Computed values

| Compound | System | Theory | Remark | ²H quadrupole coupling constant C_Q [MHz] | Asymmetry ηQ of the quadrupole coupling tensor |
|---|---|---|---|---|---|
| InGaZnO₄ in the amorphous state | H atom (neighbours Zn at 1.72 Å (which has 4 O), Ga at 1.74 Å (4 O); nearest O at 2.67 and 2.70 Å) at an O vacancy holding one H (charge -1; as H on metal; the missing O was bonded to 2 Ga and 1 Zn; nearest metals Ga at 1.9 Å, Zn at 2.1 Å, Ga at 2.7 Å, Ga at 3.1 Å and Zn at 3.4 Å) | r2SCAN | such values missed their lab check, which had only other elements; a learned potential made the glass; it may ionize in a larger cell; metals trap two of the electrons, and in HSE06 such forms are almost never as stable as charge +1 | 0.079 | 0.04 |